First-principles data

orthorhombic Y2Ti3O9 [Pmc21]
functional: r2SCAN
density: 4.72 g/cm³
energy above competing phases: 36 meV/atom
cohesive energy: 6.97 eV/atom